Formula & Space group & System & Method & Result \\
\hline
Sc$_{3}$Ru$_{3}$SiP$_{2}$ & P-62m & - & r2SCAN & calculated band gap 0.00 eV \\
Zr$_{6}$C$_{5}$O (131) & C2/m & - & BEEF-vdW, on RPBE's structures & adsorption energy of CO by BEEF-vdW -1.19 eV \\
Mg$_{2}$Cd$_{3}$Se$_{5}$ & I-4m2 & - & HSE06 & complexity factor of the holes in HSE06 0.8; hole mass in HSE06, in the lightest direction 0.85 mₑ; hole mass in HSE06, in the heaviest direction 1.47 mₑ; least vertical distance from the holes' band to the next, near its edge, in HSE06 0.05 eV; assured complexity factor of the holes in HSE06 0.8; assured density-of-states mass of the holes in HSE06 0.88 mₑ \\
Ti3Ni4 & R-3 & - & r2SCAN & shear modulus 40 GPa; Young's modulus 112 GPa \\
Gd$_{8}$Al$_{7}$SbO$_{24}$ (1-10) & P-1 & - & r2SCAN & surface energy 1.15 J/m² \\
Ga$_{2}$Al$_{4}$O$_{9}$ & P-3c1 & - & r2SCAN+rVV10 & elongation of the equilibrium shape 1; flatness of the equilibrium shape 1.146; share of the equilibrium shape on its main form of face 31 %; mean surface energy of the equilibrium shape 2.06 J/m²; formation energy of a 5 nm particle -2.808 eV per atom; sphericity of the equilibrium shape 0.95 \\
Zr$_{4}$CoAg (110) & P4/mcc & no spin & r2SCAN & surface energy 1.42 J/m² \\
Zn2SiO4 & I-42d & - & r2SCAN+rVV10 & shear modulus 44 GPa; Young's modulus 122 GPa \\
Cs$_{2}$KBi$_{2}$Br$_{9}$ & P-3m1 & - & HSE06 & calculated least direct gap 3.16 eV \\
Y$_{4}$Pt$_{3}$Si & Pmm2 & neutral yttrium vacancy defect, Y-rich & r2SCAN & formation energy 3.48 eV \\
SrMg$_{4}$In$_{8}$ & I4/mmm & - & r2SCAN & density 5.59 g/cm³; energy above competing phases 26 meV/atom; cohesive energy 2.35 eV/atom; states at Fermi level 0.38 per eV per atom \\
LaPt5Ge3 & Cmc21 & - & PBEsol & net magnetic moment 0.00 μB per atom \\